DFT results

We ran r2SCAN+rVV10 on a lone P ad-atom on W(100) (remark: the slab's magnetism may be an artefact) and found that its minimum adatom–W distance at the TS of the lowest-barrier hop is 2.37 Å, its zTS − z_top(clean) for the lowest-barrier hop is 1.80 Å, its Bader charge at the saddle point of the lowest-barrier hop is -0.78 e and its absolute Hirshfeld spin moment of the adatom at the saddle point of the easiest hop is 0.00 μ_B.